First-principles data

| crystal | system | functional | remark | mean ICOHP of the intact back bonds to F, N before the modification (surface Al bonded to 1 F of the added atoms) [eV] | mean ICOHP of the intact back bonds to F, N after the modification (surface Al bonded to 1 F of the added atoms) [eV] |
|---|---|---|---|---|---|
| AlN(0001) carrying 0.75 F per outermost Al atom, with 1.0 N/nm² each replaced by 3 F | 1.00 nm² slab cell | r2SCAN+rVV10 | a rebuilt layer, which a real surface needn't reach; from a provisional projection; the polar slab has an unscreened field | -5.12 | -5.48 |